Formula  Space group  System  Functional  Result
Sc2PBi  No. 194  +1% biaxial strain parallel to (11-20)  r²SCAN+SOC  cell volume per atom 23 Å^3/atom
Al4NP2As  No. 6  -  DFT (r2SCAN)  frequency of the lowest Γ-point optical mode (negative values denote imaginary frequencies) 93.87 cm⁻¹
ZnMgNaBO3Br2  No. 146  -  PBE0  stiffness matrix element C33 35.15 GPa; stiffness matrix element C44 6.19 GPa; Poisson's ratio (Voigt–Reuss–Hill average) 0.321; polycrystalline longitudinal sound velocity 4.316 km s⁻¹; v_t (polycrystal) 2.218 km s⁻¹; Debye temperature from elastic constants 266.3 K
BaSrAuBi  F-43m  -  PET-OMAD-S (machine-learned potential)  shear modulus (VRH average) 16.60 GPa; Young's modulus (Voigt–Reuss–Hill average) 43.11 GPa; stiffness matrix element C11 69.91 GPa; stiffness matrix element C12 18.40 GPa; stiffness matrix element C44 12.29 GPa; Poisson's ratio (Voigt–Reuss–Hill average) 0.298
Cd2MgGe3As6  No. 5  -  DFT (PBEsol)  v_t (polycrystal) 2.055 km s⁻¹; Debye temperature from elastic constants 235.2 K
MoHf2Ta2P5  No. 187  using the Ta2Nb2MoP5 cell parameters  hybrid DFT (HSE06)  calculated energy gap 0.0 eV
ZrSrSi2O7  No. 5  under biaxial strain of +2% in the (001) plane, other dimensions fixed  DFT (PBEsol)  energy relative to the unstrained structure 9.904 meV atom⁻¹; average in-plane normal stress (+ tensile, − compressive) 5.993 GPa
Mg2Be2STe3  No. 25  -  DFT (PBEsol)  static k value 10